Task: estimate the PBE result for a neutral rhodium vacancy (site 3 of 3) in RhCuAl2 (Pmm2, no. 25) (periodic cell with 24 atoms).
Answer: average DOS within approximately ±0.4 eV of the Fermi level 0.300 states/eV per atom

Q: What does r²SCAN give for a (11-20) slab of ordered Cd0.5Zn0.5O (P3m1, no. 156) (16.8 Å thick layer)?
A: The E_vac − E_VBM is 5.63 eV.

Q: What does LDA give for 2H-tungsten telluride (P6_3/mmc, no. 194) (remark: doubtful)?
A: The mh* (harmonic average over directions) is 0.480 m₀.

Task: estimate the PBE0 result for ordered AlAs0.25P0.75 (P-43m, no. 215).
Answer: computed bandgap 2.74 eV

Q: What does CHGNet 0.3.0 (machine-learned potential) give for TaV3O8 (C2/m)?
A: The Debye temperature from elastic wave velocities is 475.3 K.

Task: estimate the PET-OMat-S (machine-learned potential) result for molybdenum-site niobium (site 1 of 2) in δ-molybdenum mononitride (P6_3mc, no. 186) (1 out of 16).
Answer: substitution energy -0.91 eV

Task: estimate the PBE result for CsCl-type IrAl (remark: doubtful).
Answer: average DOS within approximately ±0.4 eV of the Fermi level 0.268 states/eV per atom

Task: estimate the PBE result for GeSn3Si2N8 (Pm, no. 6).
Answer: volume per atom 14.1 Å³ per atom

Task: estimate the r2SCAN+rVV10 result for a two-dimensional structure of boron nitride (BN) (P-6m2, no. 187) (thickness 1 layer).
Answer: cleavage energy Ecl 0.36 J/m^2

Q: What does PBE give for ordered Zr0.25Ti0.75B2 (P6/mmm, no. 191)?
A: The E_f is -1.02 eV/atom.

Task: estimate the r²SCAN result for YSc2N3 (Cmcm, no. 63).
Answer: volume per atom 14.6 Å³ per atom

Q: What does PBE give for a (11-20) slab of TiWCP (R3m, no. 160) (7.8 Å thick layer)?
A: The electron work function is 4.04 eV.

Task: estimate the optB86b-vdW result for a (111) slab of body-centered cubic wolfram (4.6 Å thick layer) (remark: doubtful).
Answer: electron work function 4.20 eV
Experiment gives the (111) surface of W (Im-3m) a work function of 4.3 eV (single crystal, (111) face, thermionic emission).

Task: estimate the TASK result for Hf2TiSnO8 (Immm).
Answer: computed maximum bandgap in the neighbourhood of the Fermi energy 3.001 eV and computed gap between the highest occupied and lowest unoccupied levels 3.001 eV

Q: What does PBE0 give for a neutral selenium vacancy (site 2 of 2) in Mo2SSe2Te (P3m1, no. 156) (periodic cell with 24 atoms) (remark: doubtful)?
A: The net magnetic moment of the simulation cell (spin only) is 0.500 μB and the maximum local spin moment is 0.223 μB.

Q: What does PBE give for a (0001)-oriented film of ReFe3 (~10 Å thick ({0001} of the parent hexagonal lattice), outermost Fe replaced by Ru) (remark: doubtful)?
A: The electron work function is 5.18 eV.

Q: What does PBE give for the (110) surface of antifluorite Rb2Se (Fm-3m) (11.5 Å film)?
A: The surface energy is 0.21 J/m^2.

Q: What does HSE06@PBE give for a (100) slab of ordered Sn0.5Ge0.5O2 (Pmn2_1, no. 31) (7.7 Å thick layer)?
A: The E_vac − E_VBM is 8.03 eV.

Task: estimate the PBE result for a (10-10) slab of IrCo (P6_3/mmc, no. 194) (9.2 Å thick layer) (remark: not the ground state; doubtful).
Answer: net magnetization 0.96 μB/atom

Q: What does PBEsol give for the (001) surface of MnP-type PdGe (Pnma) (6.2 Å film)?
A: The average DOS within approximately ±0.2 eV of the Fermi level is 0.470 states/eV per atom.

Q: What does MACE-MPA-0 (machine-learned potential) give for a neutral antimony vacancy (site 2 of 4) in In5AlSb6 (Pmm2, no. 25) (24-atom cell, μi = μi(pure element))?
A: The ΔEf is 2.41 eV.

Task: estimate the PBEsol result for Bi substituting for Te (next to 3 Ti) in a sheet of TiPtSe2Te2 (1 in 8) (remark: doubtful).
Answer: electron work function 4.88 eV

Task: estimate the PBEsol result for gallium-site silicon in InGa2N3 (I-4m2, no. 119) ((001) biaxial strain ε∥ = +2% (ordered-cell indexing), 1 of 10 sublattice sites).
Answer: lattice constant a 3.348 Å, unit-cell parameter c 13.70 Å, mean distance between the dopant and its 4 nearest neighbours 1.800 Å and change in average atomic volume -0.281 %

Task: estimate the PBE result for a neutral Ga vacancy (next to 3 P and 1 Sb) in InGa2PSb2 (P3m1) (24-atom cell).
Answer: average outward displacement of the defect's nearest neighbors -0.527 Å and maximum atomic displacement in the host lattice 2.205 Å